Computed values

Formula  Case  Functional  Remark  Result
H/Ge(001)-(2×1)  neutral Te atom on Ge's site, in-plane supercell area 1.28 nm²  r2SCAN+rVV10  this method missed its lab check  layer-9-to-layer-2 segregation energy, negative values favour segregation -0.57 eV; segregation energy from layer 9 to layer 3 (between dimer rows), negative if favorable -0.26 eV; segregation energy from the ninth to the fourth atomic layer (between the dimer rows), negative if favourable -0.18 eV; E(layer 4, under a dimer row) − E(layer 9) 0.13 eV; segregation energy from layer 9 to layer 6, negative if favorable 0.00 eV; segregation energy from the 9th atomic layer to the surface layer, with the displaced H of that site given off as ½ H2, negative if favorable -1.81 eV
Br/Si(001)-(2×1)  neutral S atom on Si's site, in-plane supercell area 2.36 nm²  rev-vdW-DF2//r2SCAN+rVV10  r2SCAN+rVV10 missed its lab check; the dopant has lost some of that site's bonds  layer-9-to-layer-2 segregation energy, negative values favour segregation -0.18 eV